Relaxed structures from a DFT study of interstitial H at the Zn core of the 30° Shockley partial in ZnTe (F-43m)

They can include metastable forms and reference structures, such as a clean host or a free molecule. Learned potentials proposed many of the starting structures, and made any amorphous part.

The defect in the perfect supercell (HTe288Zn288, charge +3), relaxed in r2SCAN:
577
Lattice="22.469 -21.184 0 22.469 21.184 0 0 0 17.2967" pbc="T T T"
Te 22.471 -18.537 0.004
Zn 24.967 -17.657 0.005
Te 17.478 -15.004 0.004
Te 24.967 -15.006 0.004
Zn 19.973 -14.125 0.004
Zn 27.462 -14.128 0.006
Te 12.484 -11.475 0.004
Te 19.975 -11.476 0.003
Te 27.468 -11.475 0.002
Zn 14.98 -10.595 0.004
Zn 22.469 -10.595 0.003
Zn 29.963 -10.598 0.011
Te 14.98 -7.947 0.003
Te 22.468 -7.946 0.001
Te 29.928 -7.935 0.034
Zn 9.988 -7.065 0.004
Zn 17.474 -7.066 0.004
Zn 24.96 -7.061 0.002
Te 9.987 -4.416 0.004
Te 17.476 -4.418 0.003
Te 24.962 -4.413 0.003
Te 32.446 -4.371 0.013
Te 39.945 -4.413 0.006
Zn 4.996 -3.535 0.005
Zn 12.484 -3.538 0.004
Zn 19.97 -3.535 0.003
Zn 27.452 -3.524 0.008
Te 4.994 -0.886 0.004
Te 12.484 -0.889 0.003
Te 19.973 -0.886 0.003
Te 27.459 -0.878 0.004
Te 34.952 -0.871 0.006
Te 42.443 -0.882 0.005
Zn 0.004 -0.002 0.005
Zn 7.491 -0.009 0.004
Zn 14.98 -0.011 0.003
Zn 22.466 -0.003 0.004
Zn 29.95 0.01 0.007
Zn 37.452 0.01 0.011
Te 7.49 2.64 0.004
Te 14.982 2.639 0.003
Te 22.469 2.646 0.003
Te 29.957 2.655 0.004
Te 37.449 2.653 0.005
Zn 9.988 3.511 0.005
Zn 17.478 3.517 0.004
Zn 24.964 3.53 0.004
Zn 32.453 3.535 0.005
Zn 39.947 3.532 0.006
Te 9.986 6.163 0.006
Te 17.481 6.169 0.006
Te 24.967 6.179 0.004
Te 32.456 6.181 0.004
Zn 12.488 7.019 0.011
Zn 19.978 7.052 0.004
Zn 27.462 7.062 0.004
Zn 34.952 7.062 0.005
Te 12.501 9.68 0.034
Te 19.98 9.704 0.005
Te 27.464 9.71 0.004
Zn 22.477 10.588 0.005
Zn 29.96 10.591 0.005
Te 22.472 13.238 0.004
Te 29.96 13.239 0.004
Zn 17.519 14.123 0.024
Zn 24.97 14.12 0.004
Te 24.967 16.77 0.004
Zn 19.981 17.655 0.005
Zn 34.946 -3.509 0.054
Te 14.998 13.211 0.056
Zn 32.389 -6.981 0.162
Zn 21.222 -17.655 2.167
Te 21.222 -15.006 2.166
Te 28.711 -15.01 2.166
Zn 16.228 -14.124 2.167
Zn 23.716 -14.127 2.167
Te 16.229 -11.476 2.166
Te 23.718 -11.477 2.164
Te 31.204 -11.483 2.17
Zn 11.236 -10.594 2.167
Zn 18.724 -10.596 2.166
Zn 26.212 -10.597 2.166
Te 33.712 -7.953 2.199
Te 11.235 -7.946 2.166
Te 18.724 -7.947 2.164
Te 26.194 -7.947 2.171
Zn 13.731 -7.066 2.166
Zn 21.218 -7.065 2.164
Zn 28.672 -7.052 2.196
Zn 36.19 -7.029 2.206
Te 6.243 -4.415 2.166
Te 13.732 -4.418 2.165
Te 21.219 -4.416 2.164
Te 28.701 -4.407 2.17
Te 36.209 -4.398 2.183
Zn 8.74 -3.537 2.167
Zn 16.227 -3.538 2.165
Zn 23.712 -3.531 2.166
Zn 31.187 -3.507 2.189
Zn 38.713 -3.519 2.174
Te 1.25 -0.883 2.167
Te 8.739 -0.887 2.166
Te 16.229 -0.889 2.165
Te 23.716 -0.883 2.165
Te 31.201 -0.867 2.171
Te 38.7 -0.877 2.169
Zn 3.747 -0.004 2.167
Zn 11.236 -0.011 2.167
Zn 18.724 -0.008 2.166
Zn 26.208 0.003 2.167
Zn 33.699 0.01 2.172
Zn 41.198 0.003 2.169
Te 3.746 2.646 2.166
Te 11.237 2.639 2.167
Te 18.726 2.642 2.166
Te 41.195 2.65 2.167
Te 26.213 2.651 2.166
Te 33.703 2.654 2.167
Zn 6.242 3.523 2.166
Zn 13.735 3.511 2.168
Zn 21.221 3.525 2.166
Zn 28.707 3.535 2.167
Zn 36.2 3.535 2.169
Te 13.738 6.163 2.172
Te 21.223 6.175 2.166
Te 28.71 6.182 2.166
Te 36.201 6.181 2.166
Zn 8.737 7.046 2.168
Zn 16.233 7.046 2.167
Zn 23.719 7.058 2.166
Zn 31.207 7.063 2.167
Te 16.236 9.701 2.172
Te 23.721 9.708 2.167
Te 31.208 9.711 2.166
Zn 11.223 10.574 2.184
Zn 18.736 10.582 2.168
Zn 26.217 10.591 2.167
Te 18.74 13.234 2.179
Te 26.216 13.24 2.166
Zn 21.238 14.123 2.169
Zn 28.713 14.12 2.167
Te 21.223 16.771 2.167
Zn 23.722 17.652 2.167
Te 22.471 -18.536 4.328
Zn 24.967 -17.657 4.329
Te 17.476 -15.006 4.328
Te 24.966 -15.007 4.327
Zn 19.972 -14.126 4.329
Zn 27.462 -14.129 4.329
Te 12.484 -11.474 4.328
Te 19.973 -11.477 4.327
Te 27.461 -11.477 4.328
Zn 14.98 -10.595 4.328
Zn 22.468 -10.596 4.327
Zn 29.952 -10.595 4.333
Te 14.979 -7.947 4.327
Te 22.461 -7.947 4.329
Te 29.952 -7.944 4.332
Zn 9.988 -7.065 4.329
Zn 17.474 -7.067 4.327
Zn 24.95 -7.061 4.334
Zn 32.44 -7.053 4.35
Te 9.988 -4.416 4.328
Te 17.476 -4.418 4.327
Te 24.96 -4.412 4.328
Te 32.451 -4.407 4.332
Te 39.95 -4.412 4.332
Zn 4.996 -3.534 4.329
Zn 12.484 -3.538 4.328
Zn 19.97 -3.536 4.327
Zn 27.45 -3.523 4.333
Zn 34.942 -3.517 4.344
Te 4.995 -0.884 4.328
Te 12.485 -0.889 4.328
Te 19.973 -0.887 4.327
Te 27.457 -0.877 4.329
Te 34.95 -0.875 4.331
Te 42.444 -0.881 4.329
Zn 0.003 -0.001 4.33
Zn 7.492 -0.006 4.328
Zn 14.981 -0.011 4.328
Zn 22.466 -0.003 4.327
Zn 29.95 0.011 4.334
Zn 37.448 0.005 4.332
Te 7.491 2.644 4.327
Te 14.983 2.638 4.329
Te 22.47 2.647 4.327
Te 29.956 2.656 4.329
Te 37.449 2.651 4.329
Zn 9.988 3.52 4.328
Zn 17.478 3.521 4.328
Zn 24.964 3.53 4.328
Zn 32.453 3.536 4.33
Zn 39.945 3.531 4.33
Te 9.988 6.172 4.328
Te 17.48 6.173 4.329
Te 24.967 6.18 4.327
Te 32.455 6.183 4.328
Zn 12.483 7.046 4.33
Zn 19.977 7.053 4.329
Zn 27.462 7.062 4.328
Zn 34.952 7.062 4.329
Te 12.487 9.701 4.332
Te 19.978 9.705 4.33
Te 27.464 9.711 4.328
Zn 14.981 10.584 4.331
Zn 22.475 10.588 4.329
Zn 29.961 10.591 4.329
Te 14.986 13.237 4.333
Te 22.476 13.239 4.331
Te 29.96 13.24 4.328
Zn 17.484 14.126 4.334
Zn 24.972 14.121 4.33
Te 24.968 16.771 4.328
Zn 19.98 17.655 4.331
Zn 21.222 -17.656 6.491
Te 21.222 -15.007 6.49
Te 28.711 -15.009 6.489
Zn 16.227 -14.124 6.491
Zn 23.717 -14.127 6.49
Te 16.228 -11.476 6.49
Te 23.717 -11.477 6.489
Te 31.207 -11.479 6.489
Zn 11.236 -10.594 6.491
Zn 18.724 -10.597 6.49
Zn 26.209 -10.595 6.489
Te 11.236 -7.945 6.49
Te 18.72 -7.948 6.489
Te 26.207 -7.945 6.489
Te 33.705 -7.948 6.489
Zn 13.732 -7.066 6.49
Zn 21.211 -7.065 6.49
Zn 28.698 -7.058 6.49
Zn 36.199 -7.058 6.49
Te 6.243 -4.414 6.49
Te 13.732 -4.418 6.489
Te 21.218 -4.416 6.489
Te 28.704 -4.41 6.489
Te 36.202 -4.411 6.49
Zn 8.74 -3.535 6.491
Zn 16.228 -3.539 6.49
Zn 23.71 -3.53 6.49
Zn 31.194 -3.521 6.49
Zn 38.699 -3.525 6.491
Te 1.251 -0.883 6.49
Te 8.74 -0.886 6.489
Te 16.23 -0.89 6.489
Te 23.714 -0.882 6.489
Te 31.203 -0.875 6.49
Te 38.698 -0.88 6.491
Zn 3.747 -0.004 6.491
Zn 11.237 -0.009 6.49
Zn 18.724 -0.007 6.489
Zn 26.207 0.004 6.49
Zn 33.697 0.01 6.491
Zn 41.196 0.001 6.492
Te 3.747 2.646 6.49
Te 11.237 2.642 6.489
Te 18.727 2.643 6.489
Te 41.194 2.649 6.49
Te 26.212 2.652 6.49
Te 33.702 2.654 6.491
Zn 6.243 3.524 6.49
Zn 13.733 3.519 6.489
Zn 21.222 3.525 6.49
Zn 28.706 3.537 6.491
Zn 36.199 3.533 6.491
Te 13.735 6.171 6.489
Te 21.224 6.175 6.489
Te 28.71 6.184 6.49
Te 36.2 6.18 6.49
Zn 8.737 7.052 6.489
Zn 16.23 7.052 6.489
Zn 23.72 7.058 6.49
Zn 31.207 7.063 6.491
Te 16.232 9.705 6.489
Te 23.721 9.708 6.49
Te 31.208 9.711 6.49
Zn 11.23 10.585 6.489
Zn 18.729 10.587 6.49
Zn 26.217 10.591 6.491
Te 18.73 13.238 6.49
Te 26.218 13.24 6.49
Zn 21.228 14.122 6.491
Zn 28.715 14.121 6.491
Te 21.225 16.771 6.491
Zn 23.723 17.652 6.491
Zn 29.952 -10.595 8.646
Te 22.461 -7.947 8.649
Te 29.952 -7.945 8.646
Zn 24.95 -7.061 8.645
Zn 32.44 -7.053 8.63
Te 24.96 -4.412 8.65
Te 32.451 -4.408 8.648
Te 39.95 -4.412 8.65
Zn 27.45 -3.523 8.647
Zn 34.942 -3.517 8.638
Zn 29.95 0.011 8.648
Te 14.983 2.638 8.648
Te 9.988 6.172 8.649
Te 17.48 6.172 8.649
Zn 12.483 7.046 8.649
Te 12.487 9.7 8.646
Te 19.978 9.705 8.649
Zn 14.981 10.584 8.648
Te 14.986 13.236 8.647
Zn 17.484 14.126 8.648
Te 22.471 -18.537 8.652
Zn 24.967 -17.657 8.652
Te 17.476 -15.006 8.652
Te 24.966 -15.007 8.651
Zn 19.972 -14.126 8.652
Zn 27.461 -14.129 8.65
Te 12.484 -11.474 8.652
Te 19.973 -11.477 8.652
Te 27.461 -11.477 8.65
Zn 14.98 -10.595 8.653
Zn 22.467 -10.596 8.652
Te 14.979 -7.947 8.652
Zn 9.988 -7.065 8.653
Zn 17.474 -7.067 8.653
Te 9.988 -4.416 8.651
Te 17.476 -4.418 8.652
Zn 4.996 -3.534 8.653
Zn 12.484 -3.538 8.652
Zn 19.97 -3.536 8.652
Te 4.995 -0.884 8.652
Te 12.485 -0.889 8.65
Te 19.973 -0.887 8.651
Te 27.457 -0.877 8.651
Te 34.95 -0.875 8.651
Te 42.444 -0.882 8.652
Zn 0.003 -0.001 8.653
Zn 7.492 -0.006 8.652
Zn 14.981 -0.011 8.651
Zn 22.466 -0.003 8.652
Zn 37.448 0.005 8.651
Te 7.491 2.644 8.651
Te 22.47 2.647 8.652
Te 29.956 2.656 8.651
Te 37.449 2.651 8.652
Zn 9.988 3.52 8.651
Zn 17.478 3.521 8.651
Zn 24.964 3.53 8.653
Zn 32.453 3.536 8.653
Zn 39.945 3.531 8.653
Te 24.967 6.18 8.652
Te 32.455 6.182 8.653
Zn 19.977 7.053 8.651
Zn 27.462 7.062 8.653
Zn 34.952 7.062 8.653
Te 27.464 9.711 8.652
Zn 22.475 10.588 8.652
Zn 29.961 10.591 8.653
Te 22.475 13.239 8.65
Te 29.96 13.24 8.653
Zn 24.972 14.121 8.653
Te 24.968 16.771 8.653
Zn 19.98 17.655 8.652
Zn 21.222 -17.655 10.815
Te 21.222 -15.007 10.814
Te 28.711 -15.01 10.812
Zn 16.228 -14.124 10.815
Zn 23.716 -14.127 10.813
Te 16.229 -11.476 10.814
Te 23.718 -11.477 10.814
Te 31.204 -11.483 10.808
Zn 11.235 -10.594 10.815
Zn 18.724 -10.596 10.815
Zn 26.212 -10.597 10.813
Te 33.712 -7.953 10.78
Te 11.235 -7.946 10.814
Te 18.724 -7.947 10.814
Te 26.194 -7.947 10.807
Zn 13.731 -7.066 10.815
Zn 21.218 -7.065 10.815
Zn 28.671 -7.053 10.784
Zn 36.19 -7.03 10.775
Te 6.243 -4.415 10.814
Te 13.732 -4.418 10.813
Te 21.219 -4.416 10.814
Te 28.701 -4.407 10.809
Te 36.209 -4.399 10.798
Zn 8.74 -3.537 10.815
Zn 16.227 -3.538 10.814
Zn 23.712 -3.531 10.813
Zn 31.187 -3.507 10.792
Zn 38.713 -3.519 10.808
Te 1.25 -0.883 10.814
Te 8.739 -0.888 10.813
Te 16.229 -0.889 10.813
Te 23.716 -0.883 10.814
Te 31.201 -0.867 10.81
Te 38.7 -0.877 10.813
Zn 3.747 -0.004 10.815
Zn 11.236 -0.011 10.813
Zn 18.724 -0.008 10.813
Zn 26.208 0.003 10.813
Zn 33.699 0.01 10.81
Zn 41.198 0.003 10.814
Te 3.746 2.646 10.813
Te 11.237 2.638 10.811
Te 18.726 2.642 10.812
Te 41.195 2.65 10.814
Te 26.213 2.651 10.814
Te 33.703 2.654 10.814
Zn 6.242 3.522 10.814
Zn 13.735 3.511 10.811
Zn 21.221 3.525 10.814
Zn 28.707 3.535 10.815
Zn 36.2 3.534 10.814
Te 13.738 6.162 10.805
Te 21.223 6.175 10.813
Te 28.71 6.182 10.815
Te 36.201 6.181 10.814
Zn 8.737 7.046 10.811
Zn 16.233 7.046 10.811
Zn 23.719 7.058 10.815
Zn 31.207 7.062 10.816
Te 16.236 9.701 10.807
Te 23.721 9.708 10.813
Te 31.208 9.71 10.815
Zn 11.223 10.574 10.795
Zn 18.736 10.582 10.812
Zn 26.217 10.591 10.815
Te 18.739 13.234 10.802
Te 26.216 13.24 10.815
Zn 21.237 14.123 10.813
Zn 28.713 14.12 10.815
Te 21.223 16.771 10.815
Zn 23.722 17.652 10.816
Zn 32.389 -6.982 12.818
Te 29.928 -7.935 12.945
Zn 34.945 -3.51 12.928
Te 12.501 9.679 12.943
Te 14.997 13.211 12.925
Te 22.47 -18.537 12.976
Zn 24.967 -17.657 12.976
Te 17.477 -15.005 12.976
Te 24.967 -15.006 12.975
Zn 19.973 -14.125 12.977
Zn 27.462 -14.128 12.973
Te 12.484 -11.475 12.976
Te 19.975 -11.476 12.976
Te 27.468 -11.475 12.976
Zn 14.98 -10.595 12.977
Zn 22.469 -10.595 12.976
Zn 29.963 -10.598 12.967
Te 14.98 -7.947 12.976
Te 22.468 -7.946 12.977
Zn 9.988 -7.065 12.977
Zn 17.474 -7.066 12.977
Zn 24.96 -7.061 12.977
Te 9.987 -4.417 12.976
Te 17.476 -4.418 12.976
Te 24.962 -4.413 12.975
Te 32.446 -4.372 12.967
Te 39.945 -4.414 12.976
Zn 4.996 -3.535 12.977
Zn 12.484 -3.538 12.976
Zn 19.97 -3.535 12.976
Zn 27.452 -3.524 12.972
Te 4.994 -0.886 12.976
Te 12.484 -0.889 12.975
Te 19.973 -0.886 12.975
Te 27.458 -0.878 12.976
Te 34.952 -0.872 12.976
Te 42.443 -0.882 12.976
Zn 0.004 -0.002 12.977
Zn 7.491 -0.009 12.976
Zn 14.98 -0.011 12.976
Zn 22.466 -0.003 12.976
Zn 29.95 0.01 12.974
Zn 37.452 0.009 12.972
Te 7.49 2.64 12.975
Te 14.982 2.639 12.974
Te 22.469 2.646 12.976
Te 29.957 2.655 12.976
Te 37.449 2.653 12.976
Zn 9.988 3.511 12.974
Zn 17.478 3.517 12.975
Zn 24.964 3.53 12.977
Zn 32.453 3.535 12.977
Zn 39.947 3.532 12.977
Te 9.986 6.163 12.972
Te 17.481 6.169 12.972
Te 24.967 6.179 12.976
Te 32.456 6.181 12.977
Zn 12.488 7.018 12.967
Zn 19.978 7.052 12.976
Zn 27.462 7.062 12.977
Zn 34.952 7.062 12.977
Te 19.98 9.704 12.974
Te 27.464 9.71 12.976
Zn 15.002 10.538 12.984
Zn 22.477 10.588 12.976
Zn 29.96 10.591 12.977
Te 22.472 13.238 12.977
Te 29.96 13.239 12.976
Zn 17.519 14.123 12.957
Zn 24.97 14.12 12.978
Te 24.967 16.769 12.977
Zn 19.981 17.655 12.978
Zn 21.224 -17.653 15.139
Te 21.224 -15.005 15.138
Te 28.697 -15.024 15.137
Zn 16.228 -14.124 15.139
Zn 23.719 -14.125 15.138
Te 16.229 -11.476 15.138
Te 23.721 -11.475 15.137
Te 31.197 -11.524 15.137
Zn 11.236 -10.594 15.139
Zn 18.724 -10.595 15.139
Zn 26.214 -10.594 15.138
H 31.933 -8.618 15.139
Te 33.485 -8.023 15.137
Te 11.235 -7.946 15.138
Te 18.724 -7.947 15.138
Te 26.218 -7.944 15.137
Zn 13.731 -7.066 15.139
Zn 21.217 -7.064 15.138
Zn 28.707 -7.051 15.138
Zn 36.802 -6.852 15.139
Te 6.242 -4.415 15.138
Te 13.732 -4.418 15.138
Te 21.22 -4.416 15.137
Te 28.702 -4.407 15.138
Te 36.185 -4.357 15.139
Zn 8.74 -3.537 15.139
Zn 16.227 -3.538 15.138
Zn 23.712 -3.531 15.138
Zn 31.182 -3.51 15.139
Zn 38.726 -3.497 15.14
Te 1.248 -0.885 15.139
Te 8.739 -0.888 15.138
Te 16.229 -0.889 15.137
Te 23.716 -0.883 15.138
Te 31.202 -0.87 15.139
Te 38.702 -0.864 15.139
Zn 3.745 -0.009 15.139
Zn 11.236 -0.012 15.138
Zn 18.724 -0.008 15.138
Zn 26.209 0.003 15.139
Zn 33.698 0.009 15.139
Zn 41.206 0.007 15.14
Te 3.741 2.64 15.138
Te 11.236 2.638 15.137
Te 18.726 2.642 15.137
Te 26.213 2.65 15.138
Te 33.703 2.652 15.139
Te 41.196 2.652 15.139
Zn 6.237 3.51 15.138
Zn 13.733 3.511 15.138
Zn 21.221 3.524 15.138
Zn 28.707 3.535 15.139
Zn 36.2 3.534 15.14
Te 13.735 6.165 15.137
Te 21.224 6.175 15.138
Te 28.71 6.182 15.139
Te 36.201 6.18 15.139
Zn 8.723 7.005 15.137
Zn 16.235 7.03 15.138
Zn 23.72 7.058 15.139
Zn 31.207 7.062 15.139
Te 16.249 9.688 15.138
Te 23.721 9.708 15.138
Te 31.208 9.71 15.139
Zn 11.27 10.383 15.137
Zn 18.747 10.584 15.139
Zn 26.217 10.59 15.139
Te 18.726 13.236 15.139
Te 26.216 13.239 15.139
Zn 21.23 14.122 15.139
Zn 28.713 14.12 15.139
Te 21.222 16.769 15.139
Zn 23.722 17.65 15.14
Zn 15.002 10.538 17.291
